First-principles data

Task: estimate the r2SCAN ΔSCF result for an O atom (neighbours Ga at 1.83 Å (which has 4 O), Zn at 2.06 Å (4 O), In at 2.14 Å (5 O), Zn at 2.16 Å (5 O); 2.58 Å from the defect) at an O vacancy (charge +2; the missing O was bonded to 2 In and 1 Ga; nearest metals In at 2.2 Å, Ga at 2.3 Å, In at 2.6 Å, In at 3.0 Å and Ga at 3.4 Å) in amorphous oxide with a metal composition of In:Ga:Zn = 3:2:1 (remark: not checked against measurements; a learned potential made the glass; without the cell's charged background, about 0.2 eV higher per unit of positive charge).
Answer: O 1s binding energy relative to the average for oxygen in the defect-free film 0.60 eV

Task: estimate the LAK ΔSCF on r2SCAN geometries result for an O atom (neighbours Ga at 1.89 Å (which has 4 O), Zn at 1.99 Å (4 O), Ga at 1.99 Å (4 O), In at 2.29 Å (5 O); 2.43 Å from the defect) at interstitial H (charge -1; as H on metal; nearest metals Ga at 1.7 Å, In at 2.1 Å, In at 2.4 Å, Zn at 2.8 Å and In at 3.0 Å) in amorphous oxide with a metal composition of In:Ga:Zn = 1:2:1 (remark: not checked against measurements; a learned potential made the glass; usually not the lowest form at this charge; includes a lasting rearrangement of the glass; without the cell's charged background, about 0.2 eV higher per unit of positive charge).
Answer: O 1s binding energy relative to the average for oxygen in the defect-free film -0.34 eV